We ran r2SCAN on Li2NiGeO4 [Imma, no. 74] and found that its crystal density is 5.05 g/cm^3, its decomposition energy (negative if stable) is 36 meV per atom and its cohesive energy Ec is 4.74 eV per atom.
When CdV2O4 [I41/a, no. 88] is calculated with r2SCAN+U, the crystal density is 5.59 g/cm^3 and the decomposition energy (negative if stable) is -26 meV per atom. As measured, CdV2O4 (Fd-3m) has a density of 5500 kg/m³.
When MnFe3B [Cmcm] is calculated with r2SCAN, the crystal density is 7.26 g/cm^3, the decomposition energy (negative if stable) is 84 meV per atom, the cohesive energy Ec is 4.79 eV per atom and the electronic density of states at the Fermi level N(EF) is 0.60 per eV per atom.
We ran HSEsol on RbAgBrCl2 [I4/m] and found that its crystal density is 4.17 g/cm^3.
When SrPbZr2S6 [Pmc21, no. 26] is calculated with r2SCAN, the crystal density is 4.71 g/cm^3, the decomposition energy (negative if stable) is 24 meV per atom and the cohesive energy Ec is 5.07 eV per atom.
When Ta3W2Ni2Os [Pmma, no. 51] is calculated with PBE, the crystal density is 16.52 g/cm^3, the decomposition energy (negative if stable) is 58 meV per atom, the cohesive energy Ec is 7.61 eV per atom and the electronic density of states at the Fermi level N(EF) is 0.48 per eV per atom.
We ran r2SCAN on KZr2AsTe2 [P63/mmc, no. 194] and found that its crystal density is 5.59 g/cm^3, its decomposition energy (negative if stable) is -27 meV per atom, its cohesive energy Ec is 4.53 eV per atom and its electronic density of states at the Fermi level N(EF) is 0.31 per eV per atom.
When Sr2MgSi2O7 [P-1, no. 2] is calculated with r2SCAN, the crystal density is 3.97 g/cm^3, the decomposition energy (negative if stable) is 55 meV per atom and the cohesive energy Ec is 6.07 eV per atom.